Computed values

Compound, System, Functional, Remark, Result
the reaction SiHOC(CF3)(CHC(CF3)(O))* → SiOC(CF3)(CHC(CF3)(O))* + H* on Rh(100), -, harmonic transition-state theory on optB88-vdW//rev-vdW-DF2, the same calculation in rev-vdW-DF2 missed its lab check on barriers; further bonds break past the saddle, "log10 of the forward rate constant in s⁻¹ at 200 °C 8.5; log10 of the forward rate constant in s⁻¹ at 300 °C 9.3; log10 of the forward rate constant in s⁻¹ at 400 °C 9.9; log10 kb (s⁻¹ per site, unit coverages) at 300 °C 6.3"
Ir(cyclo-CH2CHCHCHCHCH)* → Ir* + cyclo-CH2CHCHCHCHCH* on Ir(100), -, harmonic transition-state theory on optB88-vdW//rev-vdW-DF2, the same calculation in rev-vdW-DF2 missed its lab check on barriers; an earlier saddle may be higher, "log10 of the forward rate constant in s⁻¹ at 200 °C 4.7; log10 of the forward rate constant in s⁻¹ at 300 °C 5.9; log10 of the forward rate constant in s⁻¹ at 400 °C 6.8; log10 kb (s⁻¹ per site, unit coverages) at 300 °C 1.2"
surface reaction CH3C(N)NCH2O* + O* ⟶ CH3C(N)NCHO* + OH* on the Cu(111) slab, -, harmonic transition-state theory on RPBE//rev-vdW-DF2, -, "log10 of the forward reaction rate per site in s⁻¹ at unit coverages and 200 °C 5.0; log10 of the forward reaction rate per site in s⁻¹ at unit coverages and 300 °C 6.4; log10 of the forward reaction rate per site in s⁻¹ at unit coverages and 400 °C 7.4; log10 kb (s⁻¹ per site, unit coverages) at 300 °C -4.5"
reaction Ru(C6H6)(chd)* → Ru(C6H6)* + chd* on Ru(0001) precovered with 3.8 NH per nm², "1.59 nm² cell, chd: 1,3-cyclohexadiene", harmonic transition-state theory on optB88-vdW//rev-vdW-DF2, "the same calculation in rev-vdW-DF2 missed its lab check on clean surfaces' barriers; only an estimate, as no saddle converged; may be too fast, as any rise to the separated fragments isn't counted", "log10 of the forward rate constant in s⁻¹ at 200 °C -30.7; log10 of the forward rate constant in s⁻¹ at 300 °C -23.2; log10 of the forward rate constant in s⁻¹ at 400 °C -18.0; log10 of the reactive uptake coefficient at 300 °C, excluding site blocking by the layer -31.5"
H loss from adsorbed cyclopentadienyl to give cyclo[CCHCHCHCH]* and H* on Pt(111), -, harmonic transition-state theory on optB88-vdW//rev-vdW-DF2, the same calculation in rev-vdW-DF2 missed its lab check on barriers, "log10 of the forward rate constant in s⁻¹ at 200 °C -0.5; log10 of the forward rate constant in s⁻¹ at 300 °C 2.0; log10 of the forward rate constant in s⁻¹ at 400 °C 3.7; log10 kb (s⁻¹ per site, unit coverages) at 300 °C 8.1"
the reaction CH3C* → CH2C* + H* on Al/Cu-terminated η2-CuAl(001) (axes b < c < a), -, harmonic transition-state theory on optB88-vdW//rev-vdW-DF2, the same calculation in rev-vdW-DF2 missed its lab check on barriers, "log10 of the forward rate constant in s⁻¹ at 200 °C 0.1; log10 of the forward rate constant in s⁻¹ at 300 °C 2.2; log10 of the forward rate constant in s⁻¹ at 400 °C 3.7; log10 kb (s⁻¹ per site, unit coverages) at 300 °C 3.9"
"SiIN(C(CH3)(NCH3))(CH3)* → SiN(C(CH3)(NCH3))(CH3)* + I* step on NiSi(010) (Ni/Si termination, axes b < a < c)", -, harmonic transition-state theory on r2SCAN+rVV10//rev-vdW-DF2, the same calculation in rev-vdW-DF2 missed its lab check on barriers, "log10 of the forward rate constant in s⁻¹ at 200 °C 11.8; log10 of the forward rate constant in s⁻¹ at 300 °C 11.9; log10 of the forward rate constant in s⁻¹ at 400 °C 11.9; log10 kb (s⁻¹ per site, unit coverages) at 300 °C 8.8"
the reaction SiH2I2* → SiHI2* + H* on Si-terminated tetragonal MoSi2(112) precovered with 14.5 F per nm², 1.24 nm² cell, harmonic transition-state theory on r2SCAN+rVV10//rev-vdW-DF2, "the same calculation in rev-vdW-DF2 missed its lab check on clean surfaces' barriers; the surface itself rearranges; an adsorbed state may be short-lived; the layer has a lower arrangement that the search missed; the layer rearranges into a higher form than its reference, and a lower one may exist; may include a further rebuilding of the surface", log10 of the forward rate constant in s⁻¹ at 200 °C 0.1; log10 of the forward rate constant in s⁻¹ at 300 °C 2.2; log10 of the forward rate constant in s⁻¹ at 400 °C 3.8
reaction TiBr* → Ti* + Br* on Si/Ti-terminated C54-TiSi2(131) (axes a < b < c), -, harmonic transition-state theory on optB88-vdW//rev-vdW-DF2, the same calculation in rev-vdW-DF2 missed its lab check on barriers, "log10 of the forward rate constant in s⁻¹ at 200 °C 4.4; log10 of the forward rate constant in s⁻¹ at 300 °C 5.8; log10 of the forward rate constant in s⁻¹ at 400 °C 6.7; log10 kb (s⁻¹ per site, unit coverages) at 300 °C 11.2"
reaction Si(CH3)(CHCH2)* → SiCHCH2* + CH3* on Al/Cu-terminated θ-CuAl2(101), -, harmonic transition-state theory on r2SCAN+rVV10//rev-vdW-DF2, the same calculation in rev-vdW-DF2 missed its lab check on barriers; the surface itself rearranges, log10 of the forward rate constant in s⁻¹ at 200 °C -0.9; log10 of the forward rate constant in s⁻¹ at 300 °C 1.5; log10 of the forward rate constant in s⁻¹ at 400 °C 3.2
reaction NiCp(NO)* → Ni(NO)* + (Cp)* on Ni-terminated δ-Ni2Si(100) (axes b < a < c) precovered with 2.9 N(CH3)2 per nm², 1.05 nm² cell, harmonic transition-state theory on RPBE//rev-vdW-DF2, "the layer rearranges into a higher form than its reference, and a lower one may exist; an adsorbate's ring lies on the surface, and has nearly left its metal; the barrier may be too high, as the path starts above the reactants' lowest state; a lower path, on which other bonds change too, may exist; may be too fast, as any rise to the separated fragments isn't counted", log10 of the forward rate constant in s⁻¹ at 200 °C -3.4; log10 of the forward rate constant in s⁻¹ at 300 °C -0.4; log10 of the forward rate constant in s⁻¹ at 400 °C 1.7
CH3CH(CH3)OH* → CH3CH(CH2)OH* + H* on Mo(110) precovered with 1.7 C6H6/nm², 1.75 nm² cell, harmonic transition-state theory on RPBE//rev-vdW-DF2, "may be too fast, as any rise to the separated fragments isn't counted; the reactant is unbound in this method, so this means little", log10 of the forward rate constant in s⁻¹ at 200 °C 1.3; log10 of the forward rate constant in s⁻¹ at 300 °C 3.2; log10 of the forward rate constant in s⁻¹ at 400 °C 4.6
the reaction AlH2(acac)* → AlH2* + acac* on Al/Ru-terminated RuAl(110), acac: acetylacetonate, harmonic transition-state theory on RPBE//rev-vdW-DF2, "only an estimate, as no saddle converged", "log10 of the forward rate constant in s⁻¹ at 200 °C -27.3; log10 of the forward rate constant in s⁻¹ at 300 °C -20.7; log10 of the forward rate constant in s⁻¹ at 400 °C -16.1; log10 kb (s⁻¹ per site, unit coverages) at 300 °C -0.9; log10 γ at 300 °C, γ = reaction probability per gas-surface collision -13.8"
Hf(NH)Cl2* + H* → Hf(NH)Cl* + HCl* on HfN(100) (Hf/N termination), -, harmonic transition-state theory on RPBE//rev-vdW-DF2, "the path's real top is probably higher; a lower minimum lies just before the saddle; only an estimate, as no saddle converged; a reactant or product has no intact minimum", log10 of the forward reaction rate per site in s⁻¹ at unit coverages and 200 °C -15.9; log10 of the forward reaction rate per site in s⁻¹ at unit coverages and 300 °C -10.7; log10 of the forward reaction rate per site in s⁻¹ at unit coverages and 400 °C -7.1
the reaction Ta(CH3O)4(NH)* + H* → Ta(CH3O)3(NH)* + CH3OH* on N-terminated ε-TaN(10-11), -, harmonic transition-state theory on optB88-vdW//rev-vdW-DF2, "the same calculation in rev-vdW-DF2 missed its lab check on barriers; only an estimate, as no saddle converged", "log10 of the forward reaction rate per site in s⁻¹ at unit coverages and 200 °C 2.9; log10 of the forward reaction rate per site in s⁻¹ at unit coverages and 300 °C 5.2; log10 of the forward reaction rate per site in s⁻¹ at unit coverages and 400 °C 6.8; log10 kb (s⁻¹ per site, unit coverages) at 300 °C 10.5"
SiCl4* dissociation into SiCl3* and Cl* on Si-terminated TaSi2(10-12) with 17.7 preadsorbed Ta atoms per nm², 1.53 nm² cell, harmonic transition-state theory on optB88-vdW//rev-vdW-DF2, "the same calculation in rev-vdW-DF2 missed its lab check on clean surfaces' barriers; the surface itself rearranges; an adsorbed state may be short-lived; it may split as it lands; the layer has a lower arrangement that the search missed; the path may rise further; only an estimate, as no saddle converged; may be too fast, as any rise to the separated fragments isn't counted; further bonds break past the saddle", log10 of the forward rate constant in s⁻¹ at 200 °C 12.4; log10 of the forward rate constant in s⁻¹ at 300 °C 12.5; log10 of the forward rate constant in s⁻¹ at 400 °C 12.6
the reaction cyclo[CH(SiH2)CHCHCHCH]* → cyclo[CH(SiH)CHCHCHCH]* + H* on Si-terminated Mo5Si3(110), -, harmonic transition-state theory on RPBE//rev-vdW-DF2, -, "log10 of the forward rate constant in s⁻¹ at 200 °C 8.0; log10 of the forward rate constant in s⁻¹ at 300 °C 8.9; log10 of the forward rate constant in s⁻¹ at 400 °C 9.5; log10 kb (s⁻¹ per site, unit coverages) at 300 °C 7.4"
the reaction AlH(CH3)2* → AlH(CH3)* + CH3* on Al/Sc-terminated Al3Sc(111) precovered with 5.2 I per nm², 1.16 nm² cell, harmonic transition-state theory on r2SCAN+rVV10//rev-vdW-DF2, "the same calculation in rev-vdW-DF2 missed its lab check on clean surfaces' barriers; an adsorbed state may be short-lived; only an estimate, as no saddle converged", log10 of the forward rate constant in s⁻¹ at 200 °C 3.5; log10 of the forward rate constant in s⁻¹ at 300 °C 5.0; log10 of the forward rate constant in s⁻¹ at 400 °C 6.0
reaction Ni(iPr-amd)2* → Ni(CH3CH(CH3)NC(CH3)NC(CH3)CH3)(iPr-amd)* + H* on Al/Ni-terminated NiAl(110) precovered with 0.6 iPr-amd per nm², "1.64 nm² cell, iPr-amd: N,N'-diisopropylacetamidinate", harmonic transition-state theory on optB88-vdW//rev-vdW-DF2, "the same calculation in rev-vdW-DF2 missed its lab check on clean surfaces' barriers; the layer rearranges into a higher form than its reference, and a lower one may exist; may be too fast, as any rise to the separated fragments isn't counted", log10 of the forward rate constant in s⁻¹ at 200 °C -0.8; log10 of the forward rate constant in s⁻¹ at 300 °C 1.7; log10 of the forward rate constant in s⁻¹ at 400 °C 3.5
surface step Si2H6* + Cl* → SiH3SiH2* + HCl* on the Si-terminated (112) surface of tetragonal WSi2 with 8.0 pre-adsorbed Cl per nm², 1.24 nm² cell, harmonic transition-state theory on RPBE//rev-vdW-DF2, "the surface itself rearranges; the layer rearranges into a lower form than its reference; the layer has a lower arrangement that the search missed; the barrier may be too high, as the path starts above the reactants' lowest state; the layer rearranges into a higher form than its reference, and a lower one may exist; may include a further rebuilding of the surface", log10 of the forward reaction rate per site in s⁻¹ at unit coverages and 200 °C -18.9; log10 of the forward reaction rate per site in s⁻¹ at unit coverages and 300 °C -13.6; log10 of the forward reaction rate per site in s⁻¹ at unit coverages and 400 °C -9.9
the reaction Al(MeCp)(CH3)* → Al(MeCp)* + CH3* on Al-terminated D023-ZrAl3(110), -, harmonic transition-state theory on optB88-vdW//rev-vdW-DF2, the same calculation in rev-vdW-DF2 missed its lab check on barriers, "log10 of the forward rate constant in s⁻¹ at 200 °C 11.1; log10 of the forward rate constant in s⁻¹ at 300 °C 11.3; log10 of the forward rate constant in s⁻¹ at 400 °C 11.5; log10 kb (s⁻¹ per site, unit coverages) at 300 °C 10.3"
the reaction AlH3(N(CH3)3)* → AlH3* + N(CH3)3* on Al/Rh-terminated RhAl(110) precovered with 15.8 Rh per nm², 1.01 nm² cell, harmonic transition-state theory on RPBE//rev-vdW-DF2, "an adsorbed state may be short-lived; it may split as it lands; only an estimate, as no saddle converged; may be too fast, as any rise to the separated fragments isn't counted", log10 of the forward rate constant in s⁻¹ at 200 °C -7.2; log10 of the forward rate constant in s⁻¹ at 300 °C -3.6; log10 of the forward rate constant in s⁻¹ at 400 °C -1.1
reaction Ti(HN(CH3)2)(N(CH3)2)Cp(NH)* → Ti(N(CH3)2)Cp(NH)* + HN(CH3)2* on N/Ti-terminated TiN(100), -, harmonic transition-state theory on r2SCAN+rVV10//rev-vdW-DF2, the same calculation in rev-vdW-DF2 missed its lab check on barriers, "log10 of the forward rate constant in s⁻¹ at 200 °C 10.0; log10 of the forward rate constant in s⁻¹ at 300 °C 10.6; log10 of the forward rate constant in s⁻¹ at 400 °C 11.1; log10 kb (s⁻¹ per site, unit coverages) at 300 °C -1.7"
elementary step SiCl2N(CH3)2* → SiClN(CH3)2* + Cl* at the Si/Ti-terminated (0001) surface of Ti5Si3, -, harmonic transition-state theory on RPBE//rev-vdW-DF2, "the program warned about an electronic state; the barrier may be too low, as DFT didn't follow the whole path", "log10 of the forward rate constant in s⁻¹ at 200 °C 4.1; log10 of the forward rate constant in s⁻¹ at 300 °C 5.7; log10 of the forward rate constant in s⁻¹ at 400 °C 6.8; log10 kb (s⁻¹ per site, unit coverages) at 300 °C -4.3"